{"formula": "thermal ALD of Mo on Mo(110) from Mo((CH3)3CN)2(N(CH3)2)2, then NH3, then H2", "case": "doses: 10 Pa for 2 s then 100 Pa for 10 s then 100 Pa for 10 s, with 5 s purges", "xc": "a mean-field microkinetic model on optB88-vdW//rev-vdW-DF2 (worse than guessing on published processes)", "remark": "this model missed its lab check; the model has no sink for the precursor's carbon, so any that stays limits growth; no growth of Mo, with solid MoC favoured; that may be false, as this functional puts deposition too far uphill", "net Mo loading per cycle at T = 200 °C [atoms/nm²]": 0.00, "net Mo loading per cycle at T = 400 °C [atoms/nm²]": 0.050}
{"formula": "thermal ALD of Mo3Si on Si-terminated Mo3Si(110) from MoO2Br2, then Si3H8", "case": "doses: 10 Pa for 2 s then 100 Pa for 10 s, with 5 s purges", "xc": "a mean-field microkinetic model on RPBE//rev-vdW-DF2 (worse than guessing on published processes)", "remark": "this model missed its lab check; some by-products' volatility is assumed; saturation is unsure, as dense layers rebuild the surface; no growth of Mo3Si, with solid SiO2 favoured; that may be false, as this functional puts deposition too far uphill", "net Mo loading per cycle at T = 100 °C [atoms/nm²]": 0.00, "net Si loading per cycle at T = 100 °C [atoms/nm²]": 0.00, "net Mo loading per cycle at T = 200 °C [atoms/nm²]": 0.00, "net Si loading per cycle at T = 200 °C [atoms/nm²]": 0.00, "net Mo loading per cycle at T = 300 °C [atoms/nm²]": 0.00, "net Si loading per cycle at T = 300 °C [atoms/nm²]": 0.00}
{"formula": "thermal ALD of MoSi2 on Si-terminated tetragonal MoSi2(112) from MoH2Cp2, then Si2Cl6, then H2", "case": "doses: 10 Pa for 2 s then 100 Pa for 10 s then 100 Pa for 10 s, with 5 s purges", "xc": "a mean-field microkinetic model on RPBE//rev-vdW-DF2 (worse than guessing on published processes)", "remark": "this model missed its lab check; growth from the precursor alone may be false; the model has no sink for the precursor's carbon, so any that stays limits growth; no growth of MoSi2; that may be false, as this functional puts deposition too far uphill", "net Mo loading per cycle at T = 400 °C [atoms/nm²]": 0.00, "net Si loading per cycle at T = 400 °C [atoms/nm²]": 0.00}